DFT results

Ca₅LaGa₆ in Cmmm, No. 65
functional: r²SCAN
states at the Fermi level: 0.48 per eV per atom

Ni₅AuZn₆ in Cmmm, No. 65
functional: r²SCAN
states at the Fermi level: 0.26 per eV per atom

ScNi₂As₂ in P4/nmm, No. 129
functional: r²SCAN
states at the Fermi level: 0.57 per eV per atom

Sc₄PbC₂S in P6̄m2, No. 187
functional: r²SCAN
states at the Fermi level: 0.19 per eV per atom

PdAg₅Au₄ in P4/mmm, No. 123
functional: r²SCAN
states at the Fermi level: 0.28 per eV per atom

LaMg₁₁Ni in C2/m, No. 12
functional: r²SCAN
states at the Fermi level: 0.51 per eV per atom

V₂Ni₉Sb in P4/mmm, No. 123
functional: r²SCAN
states at the Fermi level: 0.82 per eV per atom

CaIr2Al2 in P4/mbm
functional: r²SCAN
states at the Fermi level: 0.26 per eV per atom

Co₂PdPt in Cmmm, No. 65
functional: r²SCAN
states at the Fermi level: 0.73 per eV per atom

LaAuAs₂ in P4/nmm, No. 129
functional: r²SCAN
states at the Fermi level: 0.23 per eV per atom

Y₅Ni₂Te in I4/mcm, No. 140
functional: r²SCAN
states at the Fermi level: 0.77 per eV per atom

Y₂NiAuC in P4/mmm, No. 123
functional: r²SCAN
states at the Fermi level: 0.63 per eV per atom